[SevenNet-0 (machine-learned potential)] Zn2GaAl3O8 (Cm), neutral O vacancy (site 4 of 8), 28-atom cell, from the pure elements: defect formation energy = 3.99 eV
[PBE+D3(BJ)] ordered W0.5Mo0.5S1.5Se0.5 (P3m1, no. 156), neutral Se on the S site (Se_S) (site 3 of 3), 24-atom cell, from the pure elements: defect formation energy = 0.56 eV
[DFT (r2SCAN)] ordered In0.5Ga0.5N (P3m1, no. 156), neutral In monovacancy (V_In) (site 1 of 3), 36-atom cell, from the pure elements (remark: doubtful: it includes the strain energy of another functional's geometry): defect formation energy = 6.08 eV
[DFT (PBEsol)] Nb2SC MAX phase, neutral Nb monovacancy (V_Nb), 32-atom cell, from the pure elements: defect formation energy = 1.98 eV
[DFT (PBEsol)] Nb2AlC MAX phase, neutral Nb monovacancy (V_Nb), 32-atom cell, from the pure elements (remark: doubtful: it includes the strain energy of another functional's geometry): defect formation energy = 4.27 eV
[DFT (PBEsol)] ordered Sc0.5Ga0.5N (P3m1, no. 156), neutral Ga monovacancy (V_Ga), 36-atom cell, from the pure elements (remark: doubtful): defect formation energy = 7.58 eV
[DFT (r2SCAN)] Y3Sc2AlN6 (P3m1), neutral N vacancy (site 5 of 6), 36-atom cell, from the pure elements: defect formation energy = 3.94 eV
[DFT (PBEsol)] Cd3Hg3Se2Te4 (P3m1, no. 156), neutral Hg monovacancy (V_Hg) (site 1 of 3), 36-atom cell, from the pure elements (remark: doubtful: it includes the strain energy of another functional's geometry): defect formation energy = 2.18 eV
[DFT (r2SCAN)] Al3GaO6 (Cm), neutral Al vacancy (site 2 of 3), 30-atom cell, from the pure elements: defect formation energy = 12.73 eV
[DFT (LDA)] CuPt-ordered GaP0.5As0.5 (R3m, no. 160), neutral P monovacancy (V_P), 28-atom cell, from the pure elements (remark: doubtful: it includes the strain energy of another functional's geometry): defect formation energy = 3.60 eV
[SevenNet-0 (machine-learned potential)] Cu4O3 (I41/amd), neutral O vacancy (site 1 of 2), 28-atom cell, Cu-rich: defect formation energy = 0.74 eV
[DFT (LDA)] Hf2ZrS4Se2 (C2/m, no. 12), neutral Se monovacancy (V_Se), 27-atom cell, from the pure elements (remark: doubtful: it includes the strain energy of another functional's geometry): defect formation energy = 3.23 eV
[MS2] Li2NiW2O8 (P-1, no. 2), neutral W monovacancy (V_W), 26-atom cell, from the pure elements (remark: doubtful: it includes the strain energy of another functional's geometry): defect formation energy = 13.51 eV
[DFT (PBEsol)] Sc3Al2N5 (R-3m), neutral N vacancy (site 3 of 3), 40-atom cell, from the pure elements: defect formation energy = 3.44 eV
[PBE+D4] BiSb3Te6 (Cm, no. 8), neutral Bi on the Sb site (Bi_Sb) (site 3 of 3), 30-atom cell, from the pure elements: defect formation energy = -0.30 eV
[DFT (PBE)] Sn2GeSi (R3m), neutral Si-on-Sn antisite (next to 1 Si and 3 Sn), 28-atom cell, from the pure elements: defect formation energy = -0.13 eV